Computed values

compound	space group	functional	result	experiment
CaCuZnSi2	#119	DFT (r2SCAN)	density 4.45 g/cm^3; energy relative to the most stable decomposition products -20 meV atom⁻¹; E_coh per atom 3.77 eV per atom; N(E_F) 0.20 per eV per atom	-
B1 strontium oxide	-	DFT (r2SCAN)	density 5.01 g/cm^3; energy relative to the most stable decomposition products -830 meV atom⁻¹; E_coh per atom 5.29 eV per atom	density = 5.009 g/cm³ (rock salt, polycrystal), cohesive energy = 240 kcal/mol
Li5NiN2	P2/m	DFT (r2SCAN)	density 2.43 g/cm^3; E_coh per atom 3.18 eV per atom; N(E_F) 0.10 per eV per atom	-
BaGa4	#139	DFT (r2SCAN)	density 6.18 g/cm^3; energy relative to the most stable decomposition products -121 meV atom⁻¹; E_coh per atom 3.19 eV per atom; N(E_F) 0.25 per eV per atom	-
ScGaO3	#160	DFT (r2SCAN)	density 4.91 g/cm^3; energy relative to the most stable decomposition products 35 meV atom⁻¹; E_coh per atom 6.02 eV per atom	-
NiTa2Se3S2	#63	r2SCAN+rVV10	density 7.09 g/cm^3; energy relative to the most stable decomposition products 12 meV atom⁻¹; E_coh per atom 5.41 eV per atom; N(E_F) 0.19 per eV per atom	-
(NO2)BrF6 (nitryl hexafluorobromate)	#1	r2SCAN+D4	density 2.84 g/cm^3; energy relative to the most stable decomposition products -3 meV atom⁻¹	-
Bi2ICl	C2/m	r2SCAN+D3	density 6.55 g/cm^3	-
AgZnVO4	#82	DFT (r2SCAN)	density 4.55 g/cm^3; energy relative to the most stable decomposition products 28 meV atom⁻¹; E_coh per atom 4.70 eV per atom	-
Li2AgPb	#216	DFT (r2SCAN)	density 7.30 g/cm^3; energy relative to the most stable decomposition products -15 meV atom⁻¹; E_coh per atom 2.51 eV per atom; N(E_F) 0.26 per eV per atom	-
InAsO4 (indium arsenate)	#82	DFT (r2SCAN)	density 3.73 g/cm^3; energy relative to the most stable decomposition products 133 meV atom⁻¹; E_coh per atom 4.23 eV per atom	-
NaLiZnTe2	#156	r2SCAN+rVV10	density 4.53 g/cm^3; energy relative to the most stable decomposition products 17 meV atom⁻¹; E_coh per atom 2.79 eV per atom	-
PbGaO(BO3)	#62	DFT (r2SCAN)	density 6.79 g/cm^3; energy relative to the most stable decomposition products -26 meV atom⁻¹; E_coh per atom 5.41 eV per atom	-
TiSi2 (titanium disilicide)	#139	rev-vdW-DF2	density 4.04 g/cm^3; N(E_F) 0.887 per eV per atom	TiSi2 (Fddd): density = 4.07 g/cm³
LiBeSb	#216	DFT (r2SCAN)	density 4.49 g/cm^3; energy relative to the most stable decomposition products -7 meV atom⁻¹; E_coh per atom 2.98 eV per atom	-
Ta2BCl2	P-3m1	r2SCAN+rVV10	density 8.60 g/cm^3; energy relative to the most stable decomposition products 53 meV atom⁻¹; E_coh per atom 6.32 eV per atom; N(E_F) 0.17 per eV per atom	-
Co2Be3	#166	DFT (r2SCAN)	density 5.58 g/cm^3; E_coh per atom 4.32 eV per atom; N(E_F) 0.469 per eV per atom	-
NbIrSi	#62	DFT (r2SCAN)	density 11.72 g/cm^3; energy relative to the most stable decomposition products -211 meV atom⁻¹; E_coh per atom 7.01 eV per atom; N(E_F) 0.19 per eV per atom	-
BaBiPo2Te	#129	r2SCAN+rVV10	density 7.88 g/cm^3; energy relative to the most stable decomposition products 22 meV atom⁻¹; E_coh per atom 3.32 eV per atom; N(E_F) 0.28 per eV per atom	-
Cd2SbI	#33	r2SCAN+rVV10	density 5.32 g/cm^3; energy relative to the most stable decomposition products 47 meV atom⁻¹; E_coh per atom 2.00 eV per atom	-
Cs2Li2ZrTe4	C2/m	DFT (PBEsol)	density 5.05 g/cm^3	-
MgZrBr4Cl2	#5	r2SCAN+rVV10	density 3.63 g/cm^3; energy relative to the most stable decomposition products 9 meV atom⁻¹; E_coh per atom 3.86 eV per atom	-
Pd2SnTe6	P-3m1	DFT (r2SCAN)	density 7.44 g/cm^3; energy relative to the most stable decomposition products 20 meV atom⁻¹; E_coh per atom 3.05 eV per atom; N(E_F) 0.48 per eV per atom	-
BiI2Cl	#71	r2SCAN+rVV10	density 5.32 g/cm^3; energy relative to the most stable decomposition products 37 meV atom⁻¹; E_coh per atom 2.40 eV per atom	-
Hf2PbH2	#164	rev-vdW-DF2	density 12.91 g/cm^3; N(E_F) 0.49 per eV per atom	-
Li2BeSi	F-43m	DFT (r2SCAN)	density 1.79 g/cm^3; energy relative to the most stable decomposition products 51 meV atom⁻¹; E_coh per atom 3.08 eV per atom	-
WC-type hafnium monosulfide	-	DFT (r2SCAN)	density 10.21 g/cm^3; energy relative to the most stable decomposition products -149 meV atom⁻¹; E_coh per atom 6.35 eV per atom; N(E_F) 0.06 per eV per atom	-
Ag4O	P-43m	DFT (r2SCAN)	density 8.70 g/cm^3; energy relative to the most stable decomposition products 52 meV atom⁻¹; E_coh per atom 2.91 eV per atom; N(E_F) 0.05 per eV per atom	-
Ti6In2H	#164	DFT (r2SCAN)	density 5.94 g/cm^3; energy relative to the most stable decomposition products 30 meV atom⁻¹; E_coh per atom 4.15 eV per atom; N(E_F) 0.64 per eV per atom	-
BaSnBr2F2	#99	DFT (r2SCAN)	density 5.34 g/cm^3; energy relative to the most stable decomposition products 60 meV atom⁻¹; E_coh per atom 4.10 eV per atom	-
K8Cr4UO18(NO3)2	#2	DFT (r2SCAN)	density 3.12 g/cm^3; energy relative to the most stable decomposition products -18 meV atom⁻¹; E_coh per atom 4.63 eV per atom	-
MnPd2Te	#225	DFT (r2SCAN)	density 9.45 g/cm^3; energy relative to the most stable decomposition products 182 meV atom⁻¹; E_coh per atom 3.72 eV per atom; N(E_F) 0.17 per eV per atom	-